{"compound": "an isolated pair of neutral F and Sc atoms", "system": "lowest electronic state found, the interaction energy over the bare nuclei's repulsion", "method": "scalar-relativistic r2SCAN", "remark": "not checked against measurements", "screening function (0.125 Å apart)": 0.437, "screening function (0.15 Å apart)": 0.384, "screening function (0.2 Å apart)": 0.297, "screening function (0.25 Å apart)": 0.232, "screening function (0.3 Å apart)": 0.185, "screening function (0.35 Å apart)": 0.152}